PBEsol run on AlTaO₄ in No. 13, (001) surface, t_film = 9.8 Å finished: electron affinity = 3.85 eV
HSE06@PBE run on chalcopyrite InGaP₂ in No. 122, (110) surface, t_film = 6.0 Å finished: electron affinity = 4.53 eV
PBEsol run on LaSi₂TaO₈ in No. 119, (100) surface, t_film = 10.3 Å finished: electron affinity = 3.97 eV
LDA run on MoWS₄ in No. 8, sheet, layer count 1 finished: electron affinity = 4.28 eV
HSEsol run on InAl₂As₃ in No. 44, (010) surface, t_film = 6.2 Å finished: electron affinity = 4.90 eV
LDA run on NaInSe₂ in No. 166, (112̄0) surface, t_film = 7.9 Å finished: electron affinity = 3.93 eV
HSE06 run on CsCl, (001) film, about 11 Å thick, with Ag for the outermost Cs finished: electron affinity = 5.22 eV
HSE06@PBE run on CsCl-type CsI, (110) surface, t_film = 6.6 Å finished: electron affinity = 1.39 eV; vs experiment: CsI (Pm-3m): electron affinity = 0.1 eV